We ran mBJ on Sn₂K₂Se₅ (#15) (+2% (010) biaxial strain) and found that its theoretical smallest direct gap is 1.736 eV. We ran PBEsol on In7P4As3 (Cm) (-1.2% biaxial strain in the (001) plane) and found that its theoretical smallest direct gap is 0.165 eV. When 3C-SiC (#216) is calculated with PBE0, the theoretical smallest direct gap is 6.680 eV. When it is measured, the smallest direct gap is 6.0 eV (cubic, 300 K). When WIn₆O₁₂ (#148) is calculated with HSE06, the theoretical smallest direct gap is 3.754 eV. We ran HSE06 on Y2Al3BN6 (P3m1) and found that its theoretical smallest direct gap is 2.740 eV. We ran PBEsol on Al₄GaInN₆ (#8) (biaxially strained by -3% in the (010) plane, cell otherwise fixed) and found that its theoretical smallest direct gap is 2.721 eV. When 1T-SnSe₂ is calculated with PBE+D3(BJ), the theoretical smallest direct gap is 0.840 eV. As measured, it has a smallest direct gap of 1.62 eV (CdI2 type (C6), direct transition, optical absorption). When SnGeC₆ (#111) (6 GPa) is calculated with PBE, the theoretical smallest direct gap is 1.042 eV. We ran HSE06@PBE on PbSe₂O₅ (#14) (under uniaxial strain of -1.5% in the [010] direction) and found that its theoretical smallest direct gap is 4.532 eV. We ran HSE06@PBE on pyrite-type MgTe₂ (-0.75% (111) biaxial strain) and found that its theoretical smallest direct gap is 1.765 eV. When Al₂InAs₃ (#8) (using the InAl₂P₃ cell parameters) is calculated with HSE06@PBE, the theoretical smallest direct gap is 2.221 eV. When a sheet of SiP (+2% biaxial strain in its plane) is calculated with HSE06@PBE, the theoretical smallest direct gap is 2.370 eV.